Calculated properties

- TbCuAuAs2 in P3m1, (01-15) surface: DFT-r2SCAN γ_surf 0.52 J m-2
- (211)-oriented Zn2SbI surface in I-42d, #122: r2SCAN+rVV10 γ_surf 0.45 J m-2
- zinc cobalt selenide Zn3CoSe4 in Pmc21, #26, (160) surface: DFT-r2SCAN γ_surf 0.44 J m-2
- Ni9Cu3Zn4N4 in Pm-3m, (100) surface, no spin: DFT-r2SCAN γ_surf 1.35 J m-2
- (011)-oriented Hf2(CN2)N2 surface in Immm, #71: DFT-r2SCAN γ_surf 0.86 J m-2
- (0001)-oriented Hf4TlGaPbN2 surface in P3m1, #156: DFT-r2SCAN γ_surf 0.29 J m-2
- (10-10)-oriented NiAs-type rhodium monotelluride surface: DFT-r2SCAN γ_surf 0.52 J m-2
- (0001)-oriented Ni12GaTe20Br3 surface in P-3m1, #164, treated as non-magnetic: r2SCAN+rVV10 γ_surf 0.07 J m-2